DFT results

At the r2SCAN+SOC level, Ba(Ca) in SrCaInN (Cmcm) (1 out of 8) (remark: doubtful: it includes the strain energy of another functional's geometry) shows a substitutional energy of 1.03 eV. At the HISS+SOC level, CdSbSe2I(110) surface (C2/m) (slab thickness = 7.9 Å) shows a calculated band gap of 2.66 eV. According to r2SCAN, a neutral Cu-on-Al antisite in PtCu2Al (C2/m) (36-atom cell, from the pure elements) has an E_form of 1.06 eV. At the PBEsol level, a neutral vanadium-on-molybdenum antisite defect (site 2 of 3) in TaVMo6 (P4/mmm) (32 atoms per supercell) shows an electronic DOS in a window of about ±0.4 eV centered on the Fermi energy of 0.555 states/eV per atom. At the PBEsol level, the (11-20) surface of MgPbF6 (R-3) (5.3 Å film) shows a valence band maximum below the vacuum level of 9.24 eV. At the r2SCAN level, a neutral Ca vacancy (next to 6 Ag and 12 Zn) in Ca2Ag5Zn5 (Pmmm) (24-atom cell) shows an electronic DOS in a window of about ±0.4 eV centered on the Fermi energy of 0.404 states/eV per atom. At the r2SCAN-L level, Al(Pt) in platinum ditelluride (PtTe2) (P-3m1) (1 out of 9) (remark: doubtful: it includes the strain energy of another functional's geometry) shows a substitutional energy of -0.04 eV. At the r2SCAN+D3(BJ) level, a sheet of SnAs (R3m) (2 layers) shows a cleavage energy E_cl of 0.33 J/m^2. According to HISS, Pb(Sn) in SnGeSi10 (Pmm2) (1 out of 4) has a calculated largest gap near E_F of 0.958 eV and a calculated energy separation between the highest filled and lowest empty states of 0.958 eV. At the PBEsol level, Ag(Pb) in Y2Au2Pb (P4_2/mnm) (1 out of 8) shows an electronic DOS in a window of about ±0.4 eV centered on the Fermi energy of 0.531 states/eV per atom. According to rev-vdW-DF2, Ta3NbC4 (Pm-3m) has an electronic DOS in a window of about ±0.4 eV centered on the Fermi energy of 0.323 states/eV per atom. According to HISS, Au12Ge(001) surface (Im-3) (slab thickness = 11.5 Å) (remark: doubtful: it includes the strain energy of another functional's geometry) has a surface energy σ of 0.93 J/m^2. According to HSE06, O substituting for S (site 2 of 2) in Y4AlS3 (Cmmm) (1 in 12) has a substitutional energy of -0.61 eV. According to r2SCAN+SOC, a neutral He interstitial in CaPdAs2 (P21/m) (32-atom cell, from the pure elements) (remark: doubtful: it includes the strain energy of another functional's geometry) has an E_form of 1.17 eV. According to r2SCAN, the (100) surface of YNbSn (P4/nmm) (6.2 Å film) has a calculated band gap of 0.00 eV. At the HSE06 level, the (10-10) surface of MnSe (P63mc) (10.8 Å film) (remark: not the ground state) shows a magnetization M of 2.50 Bohr magnetons per atom. At the r2SCAN level, Hf(Sr) (site 2 of 2) in Sr3TaAl2O9 (P-3m1) (1 out of 9) (remark: doubtful: the result may have an error that comes from the set-up or the analysis) shows a ⟨d⟩ from the doped site to its 12 NNs of 2.597 angstrom. At the PBEsol level, Eu2ZnCu3Ga4 (Cm) shows a heat of formation of -0.40 eV per atom. At the PET-OMat-S (machine-learned potential) level, v(Se) (q = 0) (site 4 of 4) in TiSnPt2Se8 (C2/m) (relative to the pure elements, supercell of 24 atoms) (remark: doubtful: it includes the strain energy of another functional's geometry) shows an E_form of 0.84 eV. According to PBEsol, v(La) (q = 0) in LiLa2CuO2S2 (P-4m2) (32 atoms per supercell) (remark: doubtful) has a total spin moment per cell of 0.103 μ_B and a largest single-site spin moment (m_max) of 0.008 μ_B. According to r2SCAN+SOC, Sr substituting for Ta (site 1 of 2) in TaSe3 (P21/m) (1 in 12) (remark: doubtful: it includes the strain energy of another functional's geometry) has a substitutional energy of 0.35 eV. At the r2SCAN level, a neutral Bi vacancy (next to 8 Bi and 4 Ca) in Ca2InBi5 (I4/mmm) (32-atom cell) shows an average nearest-neighbor outward relaxation at the defect site of -0.108 angstrom and a max. displacement of host atoms of 0.185 angstrom. According to mBEEF, MgTiZn2(110) surface (Fm-3m) (slab thickness = 8.9 Å) (remark: doubtful) has an electronic DOS in a window of about ±0.2 eV centered on the Fermi energy of 0.724 states/eV per atom. At the HSE06 level, Ti substituting for Ta (next to 12 Co, 1 Ta and 3 W) in Ta3WCo8 (P3m1) (1 in 9) shows an electronic DOS in a window of about ±0.4 eV centered on the Fermi energy of 0.691 states/eV per atom. According to r2SCAN, RhPtAl2 (Cmmm) has an electronic DOS in a window of about ±0.4 eV centered on the Fermi energy of 0.302 states/eV per atom. According to r2SCAN+rVV10, V3Fe2(101) surface (P4/mmm) (slab thickness = 11.2 Å) (remark: doubtful) has an E_vac − E_F of 4.13 eV. According to r2SCAN, the (001) surface of TiAl12 (Im-3) (11.4 Å film) has a nearest-neighbor distance averaged over all atoms of 2.715 angstrom, a distance between the top and bottom atomic planes of the slab of 10.04 angstrom and a shortest interatomic contact of 2.646 angstrom. According to r2SCAN, Ti(Sc) in Heusler ScCu2Al (1 out of 8) has a unit-cell edge length a of 6.141 angstrom, a ⟨d⟩ from the doped site to its 8 NNs of 2.579 angstrom and a relative change in volume per atom of -1.100 %. According to sX-LDA, K2Mg2Si2O7 (P-31m) has a calculated lowest direct bandgap of 6.703 eV. At the SevenNet-0 (machine-learned potential) level, CoCu3Al6(11-20) surface (P3m1) (slab thickness = 8.1 Å) shows a surface energy σ of 1.00 J/m^2. At the r2SCAN level, Nb(V) in V2MoCo (Fm-3m) (1 out of 16) shows an electronic DOS in a window of about ±0.4 eV centered on the Fermi energy of 0.766 states/eV per atom, a spin polarization near the Fermi level of 41.77 %, a total spin moment per cell of 8.014 μ_B and a largest single-site spin moment (m_max) of 1.373 μ_B. According to SevenNet-l3i5 (machine-learned potential), LuAG (lutetium aluminium garnet) has a heat of formation of -3.31 eV per atom.